DFT results

monoclinic PdSe2 [P21/c], temperature: 600 K by r2SCAN+rVV10 → upper cut-off frequency enclosing 50% of the integrated spectral thermal conductivity κ(ω) for 100 nm grains 57 1/cm, upper cut-off frequency enclosing 90% of the integrated spectral thermal conductivity κ(ω) for 100 nm grains 173 1/cm
fairfieldite (Ca2Mn(PO4)2·2H2O), temperature: 600 K by r2SCAN+U → upper cut-off frequency enclosing 50% of the integrated spectral thermal conductivity κ(ω) for 100 nm grains 83 1/cm, upper cut-off frequency enclosing 90% of the integrated spectral thermal conductivity κ(ω) for 100 nm grains 249 1/cm